Calculated properties

| formula | symmetry | method | remark | result |
|---|---|---|---|---|
| CsRbInBr<sub>5</sub> | Pmmm, #47 | DFT-PBEsol | doubtful | hole mass (harmonic mean over directions) 1.083 m_e |
| NaLi<sub>2</sub>GaI<sub>4</sub> | I4/mmm, #139 | DFT-r2SCAN | - | hole mass (harmonic mean over directions) 0.284 m_e; highest zone-centre vibration of the computed cell 155.0 cm⁻¹ |
| CsBaSb | P4/nmm | DFT-HSE06 | doubtful | hole mass (harmonic mean over directions) 1.022 m_e |
| MgY<sub>2</sub>O<sub>4</sub> | Imma, #74 | r2SCAN+D3(BJ)-ATM | doubtful | hole mass (harmonic mean over directions) 2.058 m_e |
| SrH<sub>4</sub>O<sub>2</sub>Br<sub>2</sub> | C2/m, #12 | HSEsol | doubtful | hole mass (harmonic mean over directions) 2.119 m_e |
| LiCaYF<sub>6</sub> | P3, #143 | DFT-r2SCAN | doubtful | hole mass (harmonic mean over directions) 1.879 m_e |
| CaSnTe2 | P4/mmm | DFT-r2SCAN | - | hole mass (harmonic mean over directions) 0.049 m_e |
| ordered Mg<sub>0.4</sub>Cd<sub>0.6</sub>S<sub>0.4</sub>Se<sub>0.6</sub> | R3m, #160 | DFT-r2SCAN | - | hole mass (harmonic mean over directions) 0.412 m_e |